Computed values

Within r2SCAN+rVV10, AgIn3Se5 (P1) is found to have a 4d orbital population per Ag atom (occupied states) of 9.8, a mean energy of the filled silver 4d states measured from the valence band edge of -3.00 eV, a 5s orbital population per In atom (occupied states) of 1.0, a mean energy of the filled indium 5s states measured from the valence band edge of -6.07 eV, a 5p orbital population per In atom (occupied states) of 1.6 and a 4p orbital population per Se atom (occupied states) of 4.5.

Within r2SCAN, Ga4As3N (P-43m) is found to have a 4p orbital population per As atom (occupied states) of 3.6, an occupied As 4p band center relative to the Fermi level of -2.93 eV, a 2p orbital population per N atom (occupied states) of 4.1 and an occupied N 2p band center relative to the Fermi level of -4.18 eV.

CaZn8 (I4/mmm) was studied in r2SCAN, where its 3d orbital population per Zn atom (occupied states) equals 10 and its occupied Zn 3d band center relative to the Fermi level equals -7.60 eV.

BaZr2S4 (Cmcm) was studied in r2SCAN, where its 5p orbital population per Ba atom (occupied states) equals 6.0, its occupied Ba 5p band center relative to the Fermi level equals -13.92 eV, its 4d orbital population per Zr atom (occupied states) equals 2.9, its 3p orbital population per S atom (occupied states) equals 4.8 and its occupied S 3p band center relative to the Fermi level equals -4.46 eV.

Within r2SCAN, Hf2Ti4Ge3C3 (C2/c) is found to have a 5d orbital population per Hf atom (occupied states) of 3.0, a 3d orbital population per Ti atom (occupied states) of 2.8, an occupied Ti 3d band center relative to the Fermi level of -2.67 eV, a 4s orbital population per Ge atom (occupied states) of 1.4, an occupied Ge 4s band center relative to the Fermi level of -8.85 eV and a 4p orbital population per Ge atom (occupied states) of 2.9.

Within r2SCAN, EuSc2O4 (Fd-3m) is found to have a 5d orbital population per Eu atom (occupied states) of 1.0, a mean energy of the filled europium 5d states measured from the valence band edge of -5.72 eV, a 4f orbital population per Eu atom (occupied states) of 6.8, a mean energy of the filled europium 4f states measured from the valence band edge of -0.12 eV, a 3d orbital population per Sc atom (occupied states) of 1.2 and a mean energy of the filled scandium 3d states measured from the valence band edge of -5.93 eV.

Within r2SCAN+rVV10, Ac6CrSi2S14 (P1) is found to have a 3d orbital population per Cr atom (occupied states) of 4.7, a mean energy of the filled chromium 3d states measured from the valence band edge of -1.92 eV, a 6d orbital population per Ac atom (occupied states) of 1.8, a 5f orbital population per Ac atom (occupied states) of 0.4, a mean energy of the filled actinium 5f states measured from the valence band edge of -3.18 eV and a 3p orbital population per Si atom (occupied states) of 2.2.

La3NbO4Se2F2 (Pnma) was studied in r2SCAN, where its 5d orbital population per La atom (occupied states) equals 1.3, its mean energy of the filled lanthanum 5d states measured from the valence band edge equals -3.62 eV, its 4f orbital population per La atom (occupied states) equals 0.2, its mean energy of the filled lanthanum 4f states measured from the valence band edge equals -2.70 eV, its 4d orbital population per Nb atom (occupied states) equals 2.6 and its mean energy of the filled niobium 4d states measured from the valence band edge equals -5.08 eV.

Within r2SCAN, MgPdPt (Pm) is found to have a 4d orbital population per Pd atom (occupied states) of 9.5, an occupied Pd 4d band center relative to the Fermi level of -2.88 eV, a 5d orbital population per Pt atom (occupied states) of 9.2 and an occupied Pt 5d band center relative to the Fermi level of -3.09 eV.

Within r2SCAN+rVV10, C7H12Li2O11S (P-1) is found to have a 1s orbital population per H atom (occupied states) of 0.4, a mean energy of the filled hydrogen 1s states measured from the valence band edge of -7.56 eV, a 2p orbital population per C atom (occupied states) of 2.5, a mean energy of the filled carbon 2p states measured from the valence band edge of -5.40 eV, a 2p orbital population per O atom (occupied states) of 4.9 and a mean energy of the filled oxygen 2p states measured from the valence band edge of -4.60 eV.

AuSe6Cl2 (P-1) was studied in r2SCAN+rVV10, where its 5d orbital population per Au atom (occupied states) equals 9.4, its mean energy of the filled gold 5d states measured from the valence band edge equals -4.12 eV, its 4p orbital population per Se atom (occupied states) equals 4.0, its mean energy of the filled selenium 4p states measured from the valence band edge equals -3.70 eV, its 3p orbital population per Cl atom (occupied states) equals 5.5 and its mean energy of the filled chlorine 3p states measured from the valence band edge equals -3.08 eV.

Y5Rh3 (P4/ncc) was studied in r2SCAN, where its 4d orbital population per Y atom (occupied states) equals 1.9, its occupied Y 4d band center relative to the Fermi level equals -2.14 eV, its 4d orbital population per Rh atom (occupied states) equals 8.5 and its occupied Rh 4d band center relative to the Fermi level equals -2.60 eV.

CeMnAl2 (Cmcm) was studied in r2SCAN, where its 5d orbital population per Ce atom (occupied states) equals 2.7, its occupied Ce 5d band center relative to the Fermi level equals -2.83 eV, its 4f orbital population per Ce atom (occupied states) equals 1.2, its occupied Ce 4f band center relative to the Fermi level equals -1.24 eV, its 3d orbital population per Mn atom (occupied states) equals 6.0 and its occupied Mn 3d band center relative to the Fermi level equals -1.96 eV.

Within r2SCAN, Yb3Co (Pnma) is found to have a 5d orbital population per Yb atom (occupied states) of 1.7, an occupied Yb 5d band center relative to the Fermi level of -1.55 eV, a 4f orbital population per Yb atom (occupied states) of 13.7, an occupied Yb 4f band center relative to the Fermi level of -0.42 eV, a 3d orbital population per Co atom (occupied states) of 7.9 and an occupied Co 3d band center relative to the Fermi level of -1.70 eV.

BaAg2Ga5 (Immm) was studied in r2SCAN, where its 5p orbital population per Ba atom (occupied states) equals 5.9, its occupied Ba 5p band center relative to the Fermi level equals -13.69 eV, its 4d orbital population per Ag atom (occupied states) equals 9.7, its occupied Ag 4d band center relative to the Fermi level equals -5.48 eV, its 4s orbital population per Ga atom (occupied states) equals 1.3 and its occupied Ga 4s band center relative to the Fermi level equals -5.92 eV.

TaPtTe2 (P21/c) was studied in r2SCAN+rVV10, where its 5p orbital population per Te atom (occupied states) equals 4.2 and its occupied Te 5p band center relative to the Fermi level equals -3.87 eV.

Within r2SCAN+U, TlPuSn2Br8 (P-1) is found to have a 6s orbital population per Tl atom (occupied states) of 2.0, a mean energy of the filled thallium 6s states measured from the valence band edge of -3.69 eV, a 6p orbital population per Tl atom (occupied states) of 0.8, a 6d orbital population per Pu atom (occupied states) of 1.8, a 5f orbital population per Pu atom (occupied states) of 5.2 and a mean energy of the filled plutonium 5f states measured from the valence band edge of -0.83 eV.

(O2)PbF5 (P-1) was studied in r2SCAN+rVV10, where its 6s orbital population per Pb atom (occupied states) equals 0.8, its mean energy of the filled lead 6s states measured from the valence band edge equals -6.16 eV, its 6p orbital population per Pb atom (occupied states) equals 0.6, its mean energy of the filled lead 6p states measured from the valence band edge equals -2.87 eV, its 2p orbital population per O atom (occupied states) equals 3.4 and its mean energy of the filled oxygen 2p states measured from the valence band edge equals -6.55 eV.

Y2Al2Ge3 (C2/m) was studied in r2SCAN, where its 4d orbital population per Y atom (occupied states) equals 2.1, its occupied Y 4d band center relative to the Fermi level equals -2.84 eV, its 3p orbital population per Al atom (occupied states) equals 1.9, its occupied Al 3p band center relative to the Fermi level equals -4.96 eV, its 4s orbital population per Ge atom (occupied states) equals 1.3 and its occupied Ge 4s band center relative to the Fermi level equals -9.12 eV.

Within r2SCAN, YMo3B7 (Pnma) is found to have a 4d orbital population per Y atom (occupied states) of 2.0, an occupied Y 4d band center relative to the Fermi level of -3.61 eV, a 4d orbital population per Mo atom (occupied states) of 5.1, an occupied Mo 4d band center relative to the Fermi level of -3.81 eV, a 2p orbital population per B atom (occupied states) of 2.4 and an occupied B 2p band center relative to the Fermi level of -5.47 eV.

Within r2SCAN, Fe3NiRh4 (Pmmm) is found to have a 3d orbital population per Fe atom (occupied states) of 6.4, an occupied Fe 3d band center relative to the Fermi level of -3.97 eV, a 3d orbital population per Ni atom (occupied states) of 8.7, an occupied Ni 3d band center relative to the Fermi level of -2.09 eV, a 4d orbital population per Rh atom (occupied states) of 8.4 and an occupied Rh 4d band center relative to the Fermi level of -3.09 eV.

La2Ni3Si2 (P21/c) was studied in r2SCAN, where its 5d orbital population per La atom (occupied states) equals 2.2, its occupied La 5d band center relative to the Fermi level equals -2.49 eV, its 4f orbital population per La atom (occupied states) equals 0.2, its occupied La 4f band center relative to the Fermi level equals -1.78 eV, its 3d orbital population per Ni atom (occupied states) equals 8.9 and its occupied Ni 3d band center relative to the Fermi level equals -2.14 eV.

Within r2SCAN, IrPd2In3 (Cmmm) is found to have a 5p orbital population per In atom (occupied states) of 2.1 and an occupied In 5p band center relative to the Fermi level of -4.24 eV.

Within r2SCAN, ZnSnSi2O6 (C2/c) is found to have a 3d orbital population per Zn atom (occupied states) of 9.9, a mean energy of the filled zinc 3d states measured from the valence band edge of -5.48 eV, a 5s orbital population per Sn atom (occupied states) of 1.6, a mean energy of the filled tin 5s states measured from the valence band edge of -3.65 eV, a 5p orbital population per Sn atom (occupied states) of 1.1 and a mean energy of the filled tin 5p states measured from the valence band edge of -3.60 eV.

Within r2SCAN, LiNb13O33 (C2/m) is found to have a 4d orbital population per Nb atom (occupied states) of 2.5, a mean energy of the filled niobium 4d states measured from the valence band edge of -3.94 eV, a 2p orbital population per O atom (occupied states) of 4.8 and a mean energy of the filled oxygen 2p states measured from the valence band edge of -2.66 eV.

Ca6Ag5Au (Cmmm) was studied in r2SCAN, where its 4d orbital population per Ag atom (occupied states) equals 9.9, its occupied Ag 4d band center relative to the Fermi level equals -5.06 eV, its 5d orbital population per Au atom (occupied states) equals 9.8 and its occupied Au 5d band center relative to the Fermi level equals -4.69 eV.

Within r2SCAN, Sr2AuZn (P21/m) is found to have a 5d orbital population per Au atom (occupied states) of 9.8, an occupied Au 5d band center relative to the Fermi level of -4.76 eV, a 3d orbital population per Zn atom (occupied states) of 10 and an occupied Zn 3d band center relative to the Fermi level of -7.52 eV.

Ba4HfIr3O12 (R-3m) was studied in r2SCAN, where its 2p orbital population per O atom (occupied states) equals 5.0 and its occupied O 2p band center relative to the Fermi level equals -3.91 eV.

Within r2SCAN, Sc3ZrP3 (P213) is found to have a 3d orbital population per Sc atom (occupied states) of 2.0, an occupied Sc 3d band center relative to the Fermi level of -2.38 eV, a 4d orbital population per Zr atom (occupied states) of 3.2, an occupied Zr 4d band center relative to the Fermi level of -2.48 eV, a 3p orbital population per P atom (occupied states) of 3.9 and an occupied P 3p band center relative to the Fermi level of -3.65 eV.

Within r2SCAN, In6Ga2Sn (C2/m) is found to have a 5s orbital population per In atom (occupied states) of 1.3, an occupied In 5s band center relative to the Fermi level of -4.58 eV, a 5p orbital population per In atom (occupied states) of 1.7, an occupied In 5p band center relative to the Fermi level of -3.68 eV, a 4s orbital population per Ga atom (occupied states) of 1.3 and an occupied Ga 4s band center relative to the Fermi level of -5.29 eV.

Within r2SCAN, La4PdAg (P4/mcc) is found to have a 5d orbital population per La atom (occupied states) of 2.2, an occupied La 5d band center relative to the Fermi level of -1.20 eV, a 4f orbital population per La atom (occupied states) of 0.1, an occupied La 4f band center relative to the Fermi level of -1.23 eV, a 4d orbital population per Pd atom (occupied states) of 9.2 and an occupied Pd 4d band center relative to the Fermi level of -3.37 eV.

Ba6TeSe3S2 (C2/m) was studied in r2SCAN+rVV10, where its 4p orbital population per Se atom (occupied states) equals 5.5, its mean energy of the filled selenium 4p states measured from the valence band edge equals -1.04 eV, its 3p orbital population per S atom (occupied states) equals 5.5 and its mean energy of the filled sulfur 3p states measured from the valence band edge equals -1.18 eV.